DFT results

formula & space group & case & functional & total-energy difference E − E_Cm [meV/atom] \\
\hline
zinc-blende SiGe & - & - & Tersoff (force field) & 0.61 \\
6H-SiC & P63mc & started as P63mc & GFN1-xTB (tight binding) & -509.9 \\